1. zinc-blende GaP in F-43m, Mg on Ga's site, charge -1, atom: P with 3 Ga at 2.32 to 2.33 Å and 1 Mg at 2.46 Å, 2.5 Å from the defect: DFT (r2SCAN) ground-state Bader charge of P -1.04 e, defect-induced change in the Bader charge on phosphorus -0.24 e